{"compound": "PbCl2F", "space_group": "I4/mmm", "method": "r2SCAN meta-GGA", "remark": "doubtful: the cell and its end members may not have kept one structure", "enthalpy of mixing ΔH_mix from the Fm-3m end members PbF3 and PbCl3 [meV per atom]": -12.54}